compound & symmetry & method & result \\
\hline
RuLiBr6 & C2/m, no. 12 & r2SCAN+rVV10 & Bader volume averaged over Li sites 3.8 Å3; Bader volume averaged over Ru sites 13.5 Å3; Bader volume averaged over Br sites 32.6 Å3 \\
ordered VW1.5Mo1.5 & Immm, no. 71 & r²SCAN & Bader volume averaged over V sites 11.3 Å3; Bader volume averaged over W sites 17.2 Å3; Bader volume averaged over Mo sites 15.6 Å3 \\
Cr3NiB2 & Fmm2 & r²SCAN & Bader volume averaged over Cr sites 9.4 Å3; Bader volume averaged over Ni sites 10.5 Å3; Bader volume averaged over B sites 8.4 Å3 \\
Mn4CeS8 & R-3m, no. 166 & r²SCAN & Bader volume averaged over Ce sites 19.6 Å3; Bader volume averaged over Mn sites 9.8 Å3; Bader volume averaged over S sites 27.1 Å3 \\
W3FeLi4O12 & P2, no. 3 & r2SCAN+U & Bader volume averaged over Li sites 3.2 Å3; Bader volume averaged over Fe sites 9.5 Å3; Bader volume averaged over W sites 8.8 Å3; Bader volume averaged over O sites 14.1 Å3 \\
Ce2ReAl3 & P63/mmc & r²SCAN & Bader volume averaged over Ce sites 20.8 Å3; Bader volume averaged over Re sites 32.2 Å3; Bader volume averaged over Al sites 15.3 Å3 \\
Ga11Sr3 & Immm, no. 71 & r²SCAN & Bader volume averaged over Sr sites 18.7 Å3; Bader volume averaged over Ga sites 21.9 Å3 \\
C2H6O6Sr & P2_12_12_1, no. 19 & r2SCAN+rVV10 & Bader volume averaged over Sr sites 16.7 Å3; Bader volume averaged over H sites 3.2 Å3; Bader volume averaged over C sites 6.3 Å3; Bader volume averaged over O sites 16.9 Å3 \\
WRe3Be8 & P3m1 & r²SCAN & Bader volume averaged over W sites 19.0 Å3; Bader volume averaged over Re sites 24.1 Å3; Bader volume averaged over Be sites 2.6 Å3 \\
Pd4Ca3Ge2 & C2/m, no. 12 & r²SCAN & Bader volume averaged over Ca sites 14.4 Å3; Bader volume averaged over Pd sites 24.5 Å3; Bader volume averaged over Ge sites 23.0 Å3 \\
Sc3TaFe8 & P3m1 & r²SCAN & Bader volume averaged over Sc sites 10.8 Å3; Bader volume averaged over Ta sites 17.6 Å3; Bader volume averaged over Fe sites 15.2 Å3 \\
Cu6PdRh & P4/mmm, no. 123 & r²SCAN & Bader volume averaged over Rh sites 15.6 Å3; Bader volume averaged over Pd sites 15.5 Å3; Bader volume averaged over Cu sites 11.2 Å3 \\
UCaSr2N4 & P2/m, no. 10 & r²SCAN & Bader volume averaged over Sr sites 17.5 Å3; Bader volume averaged over Ca sites 12.2 Å3; Bader volume averaged over U sites 15.9 Å3; Bader volume averaged over N sites 16.8 Å3 \\
Ag2Mg3Y2 & C2/m, no. 12 & r²SCAN & Bader volume averaged over Y sites 19.7 Å3; Bader volume averaged over Mg sites 12.2 Å3; Bader volume averaged over Ag sites 42.8 Å3 \\
Li2LaNpO2Se2 & P4mm & r²SCAN & Bader volume averaged over Li sites 3.5 Å3; Bader volume averaged over La sites 19.8 Å3; Bader volume averaged over Np sites 20.5 Å3; Bader volume averaged over O sites 12.8 Å3; Bader volume averaged over Se sites 37.5 Å3 \\
Ni14TaMg & P4/mmm, no. 123 & r²SCAN & Bader volume averaged over Mg sites 4.7 Å3; Bader volume averaged over Ta sites 12.4 Å3; Bader volume averaged over Ni sites 11.6 Å3 \\
K2GeO6H6 & R-3, no. 148 & r²SCAN & Bader volume averaged over K sites 18.0 Å3; Bader volume averaged over Ge sites 6.2 Å3; Bader volume averaged over O sites 15.2 Å3; Bader volume averaged over H sites 2.0 Å3 \\
V4O13P2 & P1, no. 1 & r2SCAN+U & Bader volume averaged over V sites 7.2 Å3; Bader volume averaged over P sites 2.8 Å3; Bader volume averaged over O sites 12.8 Å3 \\
Ir5MoMg2B2 & P4/mbm, no. 127 & r²SCAN & Bader volume averaged over Mg sites 5.2 Å3; Bader volume averaged over Mo sites 12.7 Å3; Bader volume averaged over Ir sites 19.6 Å3; Bader volume averaged over B sites 6.3 Å3 \\
SnAl2Ni9 & P4/mmm, no. 123 & r²SCAN & Bader volume averaged over Ni sites 12.6 Å3; Bader volume averaged over Al sites 5.1 Å3; Bader volume averaged over Sn sites 14.4 Å3 \\
Zn3IrNi6 & P2_1/m, no. 11 & r²SCAN & Bader volume averaged over Ni sites 11.1 Å3; Bader volume averaged over Ir sites 15.5 Å3; Bader volume averaged over Zn sites 11.0 Å3 \\
InAgPdZr & F-43m, no. 216 & r²SCAN & Bader volume averaged over Zr sites 14.5 Å3; Bader volume averaged over Pd sites 21.2 Å3; Bader volume averaged over Ag sites 19.5 Å3; Bader volume averaged over In sites 18.7 Å3 \\
Li4Ni3Fe3Sn2O16 & Cm & r2SCAN+U & Bader volume averaged over Li sites 2.9 Å3; Bader volume averaged over Ni sites 7.4 Å3; Bader volume averaged over Fe sites 7.3 Å3; Bader volume averaged over Sn sites 10.2 Å3; Bader volume averaged over O sites 12.9 Å3 \\
NbCrSe4 & P2/m, no. 10 & r2SCAN+rVV10 & Bader volume averaged over Cr sites 10.3 Å3; Bader volume averaged over Nb sites 13.0 Å3; Bader volume averaged over Se sites 27.7 Å3 \\
AlPd5V & P4/mmm, no. 123 & r²SCAN & Bader volume averaged over V sites 10.2 Å3; Bader volume averaged over Pd sites 18.1 Å3; Bader volume averaged over Al sites 5.5 Å3 \\
AlPd2La2 & Immm, no. 71 & r²SCAN & Bader volume averaged over La sites 23.3 Å3; Bader volume averaged over Pd sites 25.2 Å3; Bader volume averaged over Al sites 19.4 Å3 \\
GaAgTl2F6 & Fm-3m, no. 225 & r²SCAN & Bader volume averaged over Tl sites 27.3 Å3; Bader volume averaged over Ag sites 17.8 Å3; Bader volume averaged over Ga sites 6.4 Å3; Bader volume averaged over F sites 13.4 Å3 \\
PaLa2Rb3Se6 & C2/m, no. 12 & r2SCAN+rVV10 & Bader volume averaged over Rb sites 28.8 Å3; Bader volume averaged over La sites 22.9 Å3; Bader volume averaged over Pa sites 22.9 Å3; Bader volume averaged over Se sites 39.7 Å3 \\
Mo3TiN4 & Pm-3m, no. 221 & r²SCAN & Bader volume averaged over Ti sites 7.9 Å3; Bader volume averaged over Mo sites 11.0 Å3; Bader volume averaged over N sites 9.9 Å3 \\
ScPtF7 & P2_1/c, no. 14 & r²SCAN & Bader volume averaged over Pt sites 12.1 Å3; Bader volume averaged over Sc sites 8.1 Å3; Bader volume averaged over F sites 12.9 Å3 \\
Ti4AsN2 & Cmcm & r²SCAN & Bader volume averaged over Ti sites 9.9 Å3; Bader volume averaged over As sites 22.5 Å3; Bader volume averaged over N sites 12.0 Å3 \\
Rb2HF6B & Cm, no. 8 & r²SCAN & Bader volume averaged over Rb sites 25.9 Å3; Bader volume averaged over B sites 1.0 Å3; Bader volume averaged over H sites 0.9 Å3; Bader volume averaged over F sites 16.5 Å3 \\